Calculated properties

compound  system  method  greatest force pulling the O back [eV/Å]  rise of the O at the greatest force [Å]  angle of its flight from the normal (as the O comes clear) [degrees]  kinetic energy of its lateral motion (as the O comes clear) [eV]  kinetic energy of the slab (as the O comes clear) [eV]  largest displacement in the slab (as the O comes clear) [Å]
initially bare cubic TaN(100), then modified (added O: 7.8 per nm²)  recoil ejection of O from the surface, single recoil event of 11.1 eV, outermost O knocked outward at 0° to the surface normal, 2 O-Ta bonds to the substrate, 0.77 nm² supercell at 0 K  r2SCAN molecular dynamics  5.77  0.98  29  0.37  0.25  0.19